Calculated properties

Q: What does HSE06 give for a Ga_N center in wurtzite GaN (charge -1, spin 1/2, about Cs symmetry, nucleus: Ga with 3 N at 1.94 to 1.99 Å and 1 Ga at 2.22 Å, 2.22 Å from the atom with the most spin, mean of 2 alike) (remark: the isotropic part lacks core polarization)?
A: The A_iso(⁶⁹Ga) is 218 MHz and the Ga-69 dipolar hyperfine constant A_dip (A∥ = A_iso + 2A_dip) is 23.3 MHz.